Simulation summary

Cs2AuAs (space group Cmcm), +1.5% biaxial strain in the (001) plane, other dimensions held; DD-RSH-CAM; theoretical band gap: 1.87 eV
CdHg2ZnTe2S2 (space group Cm); SOGGA11-X; theoretical band gap: 2.25 eV